Q: What does r2SCAN+rVV10 give for fluorinated monoclinic HfO₂(001), with 7.6 bridging F per nm², after adsorbing 0.9 HF per nm² (surface area of 1.05 nm² per cell) (remark: the starting surface has a lower form)?
A: The avg. Bader partial charge, added F on 1 Hf is -0.71 e and the average F-Hf distance for added F with 1 bonded Hf neighbors is 1.922 Å.

Task: estimate the r2SCAN result for an O atom (bonded to 2 In, 1 Ga and 1 Zn; 3.46 Å from the defect) at an O vacancy holding one H (charge +1; as H on metal; the missing O was bonded to 3 In and 1 Zn; nearest metals In at 1.9 Å, In at 2.2 Å, In at 2.3 Å, Ga at 3.5 Å and Zn at 3.5 Å) in In-Ga-Zn oxide (amorphous, 2:1:1 metal atomic ratio) (remark: such values missed their lab check; a learned potential made the glass; includes a lasting rearrangement of the glass).
Answer: ¹⁷O quadrupole coupling C_Q (eQV_zz/h) 1.45 MHz and electric-field-gradient (EFG) asymmetry η 0.72

Task: estimate the RPBE//rev-vdW-DF2 result for the bond scission of adsorbed CH₃NH that gives CH₂NH* and H* on ruthenium (101̄5) (remark: not checked against measurements).
Answer: Δ_rE for separately adsorbed species -0.03 eV

Task: estimate the r2SCAN+rVV10 result for H2S adsorbed on zinc-blende ZnS(110), with one H2S for each top Zn, a third of them split into SH and H (molecular adsorption, coverage 0.82 nm⁻²).
Answer: deformation energy of the substrate 0.02 eV, adsorbate strain energy (distortion/interaction analysis) 0.00 eV, interaction energy of the deformed adsorbate and surface -0.33 eV, nonlocal dispersion contribution to the adsorption energy -0.13 eV, adsorption ΔZPE 0.04 eV and largest harmonic wavenumber of the adsorbed species 2670 1/cm

Task: estimate the r2SCAN+rVV10 result for MoO2Cl2 adsorbed on bare Si0.5Ge0.5(100), with buckled dimers (p(2×2)) (coverage 0.82 per nm², intact) (remark: one random arrangement of the alloy; at best metastable, as a reacted form is lower in r2SCAN+rVV10).
Answer: deformation energy of the substrate 0.89 eV, adsorbate strain energy (distortion/interaction analysis) 1.95 eV, interaction energy of the deformed adsorbate and surface -5.12 eV, nonlocal dispersion contribution to the adsorption energy -0.34 eV, adsorption ΔZPE 0.01 eV and largest harmonic wavenumber of the adsorbed species 1034 1/cm

Q: What does rev-vdW-DF2 give for the reaction Co(Me-amd)2(g) + 4 SiH2I2(g) → CoSi2(s) + 2 CH3NC(CH3)NCH2(g) + 2 SiI4(g) + 5 H2(g) (Me-amd: N,N'-dimethylacetamidinate) (remark: this method missed its lab check, putting depositions too far uphill)?
A: The reaction energy without zero-point or thermal corrections is -0.15 eV, the thermodynamic driving force as ΔG of reaction at 200 °C, each gas at 1 bar is -2.40 eV, the thermodynamic driving force as ΔG of reaction at 300 °C, each gas at 1 bar is -2.77 eV and the thermodynamic driving force as ΔG of reaction at 400 °C, each gas at 1 bar is -3.16 eV.

Q: What does harmonic transition-state theory on rev-vdW-DF2 give for the reaction SiCl* → Cl* + Si* on Si-terminated MnP-type RhSi(011) (axes b < a < c) (remark: this method missed its lab check on barriers)?
A: The 200 °C forward rate constant, log10(k/s⁻¹) is 8.2, the 300 °C forward rate constant, log10(k/s⁻¹) is 8.9, the 400 °C forward rate constant, log10(k/s⁻¹) is 9.4 and the log10 of the backward rate constant in site⁻¹ s⁻¹ at 300 °C and unit coverages is 6.1.

Q: What does r2SCAN give for S substituting for Co at the coincidence interface of B20 CoSi(001) with Ta-terminated WC-type TaN(0001) (substituting on the most compressed Co site, one solute atom per 1.54 nm², matched at 8:21 surface cells, rotated by 0°, TaN strained by -0.5% and -1.5%) (remark: not checked against measurements; an idealized interface, with no sites tried inside the TaN; the host has moments that may be an artifact; the interface was relaxed in a higher electronic state; the solute relaxes over 1 Å off that site)?
A: The segregation energy relative to a substitutional site in bulk CoSi (negative = favorable segregation) is -1.44 eV.